Computed values

At the r²SCAN+rVV10 level, a film of sodium(110) on rhombohedral copper aluminum oxide (01-12) shows a d_min (film–substrate) of 2.29 angstrom and a dipole potential step across the interface of -0.104 eV.

At the r²SCAN+rVV10 with HSE06 band edges level, hafnium dihydride (101) deposited on germanium monosulfide (100) (remark: this method failed a lab check: a barrier's change between two metals on one substrate) shows a ΦBn of 0.148 eV and a ΦBp of 1.54 eV.

At the r²SCAN+rVV10 level, a film of titanium trialuminide (001) on ZrIr3(100) shows a work of separation per unit area of 7.02 J/m², a d_min (film–substrate) of 2.61 angstrom and a contact potential difference Φ(TiAl3) − Φ(ZrIr3) of -0.886 eV.

According to r²SCAN+rVV10, a film of Na3OCl(100) on indium phosphide (110) has a work of separation per unit area of 1.09 J/m², a d_min (film–substrate) of 2.07 angstrom and a dipole potential step across the interface of -1.50 eV.

According to r²SCAN with HSE06 band edges, a Sc3Si5/AlGaSb2(110) stack (remark: this method failed a lab check: a barrier's change between two contacts on one III–V crystal; this method failed a lab check: a barrier's change between two nitrides or other such compounds on Si or Ge) has a ΦBn of 0.386 eV and a ΦBp of 0.462 eV.

At the r²SCAN+rVV10 level, platinum(001) on top of potassium tantalate (110) (cubic perovskite structure) (remark: this method failed a lab check: a work of adhesion's change between two substrates) shows an interface separation energy of 1.12 J/m², a metal–substrate work of adhesion Wa (not exceeding 2σ_metal) of 1.12 J/m² and a wetting angle θ of 124 deg.

At the r²SCAN+rVV10 level, a film of CaGeN2(001) on potassium fluoride (100) shows a work of separation per unit area of 0.733 J/m², a d_min (film–substrate) of 2.27 angstrom and a dipole potential step across the interface of 1.27 eV.

At the r²SCAN+rVV10 with HSE06 band edges level, magnesium oxide (100)/BaCu2Se2(100) shows a valence band lineup (MgO measured from BaCu2Se2) of -2.10 eV and a conduction band lineup (MgO measured from BaCu2Se2) of 2.91 eV.